Computed values

hafnium ruthenium silicide (HfRuSi) [Pnma], (010) surface plane, thickness t = 6.1 Å by r2SCAN+SOC -> electronic density of states near the Fermi level (within about 0.2 eV) 0.568 states/eV per atom